DFT results

KBaSnNbO6 (P4/nmm) by r2SCAN => formation energy per atom -2.63 eV per atom
ordered Na0.5Li0.5ZnAs (I-42d) by r2SCAN => incompressibility 54 GPa
Lu2Hf2O7 (C2/m) by HSE06 => volume per atom 12.3 Å3/atom
ordered K0.25Na0.75GaTe2 (P21) by r2SCAN+rVV10 => modulus of elasticity in shear 11 GPa, Young modulus 27 GPa
vanadyl arsenate (P212121) by r2SCAN+U => formation energy per atom -1.74 eV per atom
LaAg3Sb2S6 (R3) by r2SCAN+rVV10 => net magnetization 0.00 μB per atom
Y3BiO3 (yttrium bismuth oxide) (C2/m) by PBEsol => net magnetization 0.00 μB per atom
aluminum oxide (P-1), (011) surface by r2SCAN => surface energy 1.45 J/m²; vs experiment: Al2O3 (phase not stated): mean surface energy = 0.905 J/m² (face)
SrAgAs (P63/mmc) by r2SCAN => modulus of elasticity in shear 35 GPa, Young modulus 87 GPa
Sr6CuNi4O15 (strontium copper nickel oxide) (C2) by r2SCAN => volume per atom 12.4 Å3/atom
HfCoGe (hafnium cobalt germanide) (Pnma), (101) surface by r2SCAN => vacuum work function 3.74 eV
LiLa2CuO2Te2 (P-4m2) by HSE06 => computed bandgap 2.68 eV
Y-Pd-Au compound Y5Pd2Au (I4/mcm) by r2SCAN (remark: the magnetic order is undecided) => net magnetization 0.08 μB per atom
Mg2Pt2SnO6(OH)4 (R-3) by HSEsol => net magnetization 0.00 μB per atom
lead(II) sulfide (P63/mmc) by rev-vdW-DF2 => mean surface energy of the equilibrium morphology 0.42 J/m², area fraction of the dominant facet family in the Wulff shape 52 %, flatness of the minimum-surface-energy crystal shape 1, elongation of the crystal's equilibrium form 1.06, ECS sphericity 0.96, nanoparticle formation energy (size 5 nm) -0.479 eV per atom
magnesium selenide (P63/mmc) by rev-vdW-DF2 => ρ 3.46 g cm⁻³, E_compound − E_competing phases 57 meV per atom; vs experiment: MgSe (halite type, Fm-3m): density = 4.27 g/cm³